Formula; System; Theory; Remark; Result
C6* (ring) → C6* (chain) on Mo(321); chain-C6: a chain of bare carbon atoms, ring-C6: a ring of bare carbon atoms; harmonic transition-state theory on RPBE//rev-vdW-DF2; -; "log10 of the forward rate coefficient in s⁻¹ at 200 °C 8.8; log10 of the forward rate coefficient in s⁻¹ at 300 °C 9.5; log10 of the forward rate coefficient in s⁻¹ at 400 °C 10.1; common logarithm of the rate constant of the back reaction in s⁻¹ at 300 °C -4.7"
the reaction CH2C(C)C(C)CHO* + O* → CH2C(C)C(C)CO* + OH* on Ru(0001); -; harmonic transition-state theory on optB88-vdW//rev-vdW-DF2; the same calculation in rev-vdW-DF2 missed its lab check on barriers; "200 °C forward rate constant per site at unit coverages, log10(k/s⁻¹) -4.4; 300 °C forward rate constant per site at unit coverages, log10(k/s⁻¹) -1.3; 400 °C forward rate constant per site at unit coverages, log10(k/s⁻¹) 0.9; common logarithm of the rate constant of the back reaction in s⁻¹ per site, at 300 °C and unit coverages 5.0"